Calculated properties

Calculations on a sheet of CdI2 (+2.25% biaxial strain in its plane) with PET-OMat-S (machine-learned potential) (remark: without LO-TO splitting) yield a highest zone-center phonon frequency of 130 cm-1.

With MACE-MPA-0 (machine-learned potential), we obtain for GaCu2ScO4 (P-3m1) (remark: without LO-TO splitting) a highest zone-center phonon frequency of 680 cm-1.

Calculations on InSc4Y2N7 (Cm) with PET-OMAD-S (machine-learned potential) (remark: without LO-TO splitting) yield a highest zone-center phonon frequency of 616 cm-1.

With MACE-MPA-0+D3(BJ) (machine-learned potential), we obtain for AuI (P42/ncm) (remark: without LO-TO splitting) a highest zone-center phonon frequency of 200 cm-1.

With SevenNet-0 (machine-learned potential), we obtain for BiCdK (P4/nmm) (on the lattice of KMgBi) (remark: without LO-TO splitting) a highest zone-center phonon frequency of 103 cm-1.

Calculations on half-Heusler FeNiSb with GGA-PBEsol (remark: not the ground state; without LO-TO splitting) yield a highest zone-center phonon frequency of 238 cm-1.

With PET-OMAD-S (machine-learned potential), we obtain for ordered In0.5Ga0.5Te (I4/mcm) (+0.8% uniaxial strain along [001]) (remark: without LO-TO splitting) a highest zone-center phonon frequency of 210 cm-1.

Calculations on ordered KCl0.5Br0.5 (R-3m) (-1.5% uniaxial strain along [11-20]) with vdW-DF-cx (remark: without LO-TO splitting) yield a highest zone-center phonon frequency of 152 cm-1.

Calculations on PdK2F4 (I4/mmm) with MACE-MPA-0 (machine-learned potential) (remark: without LO-TO splitting) yield a highest zone-center phonon frequency of 448 cm-1.

With r²SCAN, we obtain for ThSbS (P4/nmm) (remark: without LO-TO splitting) a highest zone-center phonon frequency of 249 cm-1.

With GGA-PBEsol, we obtain for a sheet of CuBrCl (remark: without LO-TO splitting) a highest zone-center phonon frequency of 308 cm-1.

Calculations on PbSiAs2 (R3m) with DFT-LDA (remark: without LO-TO splitting) yield a highest zone-center phonon frequency of 448 cm-1.

With PET-MAD-S 1.6 (machine-learned potential), we obtain for Li2BiSbF12 (P-1) (remark: without LO-TO splitting) a highest zone-center phonon frequency of 653 cm-1.

Calculations on Al2Ca (I4/mmm) (on the lattice of CaCd2) with PET-OMat-S (machine-learned potential) (remark: doubtful: it relaxed to a cell whose proportions differ from the given one's by over 8%; without LO-TO splitting) yield a highest zone-center phonon frequency of 193 cm-1.

Calculations on Ge5Si3 (P3m1) with GFN1-xTB (tight binding) (remark: without LO-TO splitting) yield a highest zone-center phonon frequency of 430 cm-1.

Calculations on hcp Au (P63/mmc) with optB88-vdW (remark: without LO-TO splitting) yield a highest zone-center phonon frequency of 144 cm-1.